Computed values

formula, functional, shortest adatom–Pt bond length at the saddle point of the hop with the lowest activation energy [Å], "adatom z coordinate at the saddle point of the easiest hop, with the clean surface's topmost atom at z = 0 [Å]", Bader charge in the transition state (TS) of the easiest hop [e], absolute Hirshfeld spin moment of the adatom at the saddle point of the easiest hop [μB]
a single Ag adatom on Pt(100), r²SCAN+rVV10, 2.62, 2.17, 0.31, 0.00